DFT results

- MgCd2Zn3Se6 (P31m), +2.4% uniaxial strain along [1-100], other dimensions held: PBE+U reciprocal of the direction-averaged inverse hole effective mass 0.355 m0
- Ti3S4Se2, sheet, on the lattice of Zr3S4Se2: DFT (PBEsol) average nearest-neighbour interatomic distance 2.454 Å, vertical distance between the top and bottom atoms 2.936 Å, average nearest-neighbor distance at the 6-coordinate Ti site 2.508 Å
- ScSbSe$_3$, 2D sheet: DFT (PBE) (remark: doubtful) VBM depth below vacuum 4.76 eV
- tetragonal RbCdScN$_2$ (P-4m2, No. 115): DFT-LDA static dielectric constant 12.6
- cubic InAgK2Cl6 (Fm-3m): DFT (PBE) ρ 2.951 g cm⁻³, average nearest-neighbour interatomic distance 2.797 Å, cell parameter a 10.49 Å, average nearest-neighbor distance at the 6-coordinate In site 2.550 Å
- MnFe7N2 (P4/mmm): r2SCAN meta-GGA (remark: doubtful: it includes the strain energy of another functional's geometry) formation energy -0.08 eV atom⁻¹
- MnFe2Ni3 (P2/m), +3% biaxial strain in the (001) plane, other dimensions held: DFT (PBE) (remark: doubtful) energy difference ΔE with respect to the unstrained lattice 24.47 meV per atom
- orthorhombic Mn$_2$Fe$_3$Ni$_7$ (Fmmm, No. 69): PET-OMat-S (machine-learned potential) atomic volume 11.4 Å³ per atom
- cubic MnAl (manganese aluminum) (Pm-3m, No. 221), +4.5% [110]/[001] shear strain: r2SCAN meta-GGA total magnetic moment per atom 1.64 μB per atom
- orthorhombic KAlHf$_2$O$_6$ (Amm2, No. 38): DFT (PBE) atomic volume 14.3 Å³ per atom
- trigonal PtIrAl (P3m1, No. 156): DFT (PBEsol) DOS near E$_F$ (about ±0.2 eV) 0.361 states/eV per atom, Fermi velocity averaged over the Fermi surface 7.111 10⁵ m/s, intraband plasma frequency ω$_p$ (isotropic average) 6.105 eV, bare in-plane plasma frequency ω$_p$,ab 7.182 eV, ω$_p$ ∥ c 2.938 eV, orientation-averaged ρλ product 10.18 10⁻¹⁶ Ω m²
- trigonal MoSn$_4$S$_{10}$ (P-3m1, No. 164): DFT-LDA DOS near E$_F$ (about ±0.4 eV) 0.231 states/eV per atom
- monoclinic HfZr$_2$SiO$_8$ (Cm, No. 8), in the HfZr$_2$TiO$_8$ lattice: WC (remark: doubtful) reciprocal of the direction-averaged inverse hole effective mass 7.227 m0
- monoclinic WPtS$_4$ (P2/m, No. 10): r2SCAN+rVV10 ρ 7.339 g cm⁻³, average nearest-neighbour interatomic distance 2.400 Å, cell parameter a 5.434 Å, b lattice parameter 3.411 Å, cell parameter along the c axis 6.194 Å, conventional unit cell angle β 91.58 deg
- Ba3Ti2SnO9 (P4/mmm), +0.8% biaxial strain in the (100) plane: rigid-ion Morse (force field) atomic volume 13.3 Å³ per atom
- tetragonal AgCu (P4/mmm, No. 123), uniaxial strain ε = +1.5% along [001]: r2SCAN meta-GGA (remark: doubtful: the k-mesh, or the interpolation on it, may be too coarse) energy difference ΔE with respect to the unstrained lattice 0.669 meV per atom, σ (uniaxial, tension positive) 1.104 GPa